- bilayer of boron phosphide on MoSSe (Se-Mo-S from the bottom) midway between AbA Bc and AbA Ca stacking, anion positions in capital letters, lowest plane first, strained to remove the lattice mismatch: r²SCAN+rVV10 (remark: not checked against measurements) energy relative to AbA Bc stacking 23.49 meV per unit cell, interlayer spacing between the facing atomic planes 3.511 Å, electrostatic potential step (vacuum above minus below) -564.5 mV